Compound	Symmetry	System	Theory	Remark	Result
Si(110) slab with one H adsorbed on each Si atom of the top layer	-	reaction BuSH → SBu* + H* (by S-H scission, opening one of the surface's Si-Si bonds; BuSH = butanethiol), supercell area 1.25 nm², p$_{gas}$ = 10 Pa	transition-state theory on rev-vdW-DF2//r2SCAN+rVV10	this method missed its lab check on sticking probabilities; the product can fall back, so it assumes a further step that takes 1 s	log10 of the net rate per site in s⁻¹, ignoring competing reactions (150 °C) -15.7; log10 of the net rate per site in s⁻¹, ignoring competing reactions (250 °C) -12.8; log10 of the net rate per site in s⁻¹, ignoring competing reactions (350 °C) -11.7; log10 of the net rate per site in s⁻¹, ignoring competing reactions (450 °C) -11.8
an O vacancy in amorphous In-Ga-Zn oxide (In:Ga:Zn = 4:1:1)	-	174-atom sample no. 2	HSE06 + transition-state theory with r2SCAN prefactors	a learned potential made the glass; not checked against measurements; the highest saddle's energy is only estimated; corrected for the glass's own relaxation	log10 of the defect's diffusivity in cm²/s (at 100 °C, Fermi level at the conduction band minimum, with trapping at charge 0) -21.6; log10 of the defect's diffusivity in cm²/s (at 200 °C, Fermi level at the conduction band minimum, with trapping at charge 0) -17.3; log10 of the defect's diffusivity in cm²/s (at 300 °C, Fermi level at the conduction band minimum, with trapping at charge 0) -14.6; log10 of the defect's diffusivity in cm²/s (at 400 °C, Fermi level at the conduction band minimum, with trapping at charge 0) -12.7
atomic H adsorbed on Al-terminated θ-CuAl2(001) precovered with 4.1 C2H5 per nm²	-	surface cell area 1.46 nm²	rev-vdW-DF2	the surface itself rearranges	net Bader charge on the adsorbate -0.80 e; work function change on adsorption -0.01 eV; highest harmonic wavenumber of the adsorbate 1674 cm-1
PZT 50/50	R3m, No. 160	W at the Pb position, Wyckoff 3a site, 9-fold coordinated by O, mean neighbour distance 2.77 Å	HSE06	-	distance from the W atom to its nearest neighbour, O (charge 0) 2.01 Å; displacement of the W atom from the lattice site (charge 0) 1.28 Å; distance from the W atom to its nearest neighbour, O (charge -3) 2.09 Å; displacement of the W atom from the lattice site (charge -3) 1.44 Å; distance from the W atom to its nearest neighbour, O (charge -4) 2.11 Å; displacement of the W atom from the lattice site (charge -4) 1.51 Å